Calculated properties

r2SCAN ΔSCF on HSE06 geometries predicts that a Si atom (bonded to 1 H at 1.52 Å, 1 O at 1.69 Å and 3 Si at 2.36 to 2.49 Å; bonded to the added H; 0.4 Å into the Si from the interface) at interstitial H (charge -1; 0.6 Å into the amorphous SiO2 from the interface) in a stack of SiO2 film on the Si(111) substrate (remark: atoms' shifts narrowly missed their lab check; one small model of the interface; a lower structure may be missing; the frozen core made Si's shifts 12% too large in test molecules) has a Si 2p core-level shift (CLS) referenced to the same atom in the defect-free cell of -0.85 eV. r2SCAN ΔSCF on HSE06 geometries predicts that a Si atom (bonded to 4 C at 1.78 to 1.90 Å; bonded to the added C; 5.1 Å into the 4H-SiC from the interface) at interstitial C (charge 0; spin moment 2 μB; 6.4 Å into the 4H-SiC from the interface) in a stack of SiO2 on a 4H-SiC(11-20) substrate (remark: atoms' shifts narrowly missed their lab check; one small model of the interface; the mean of any spin-split line; the frozen core made Si's shifts 12% too large in test molecules) has a Si 2p core-level shift relative to the mean binding energy inside defect-free 4H-SiC of -0.35 eV.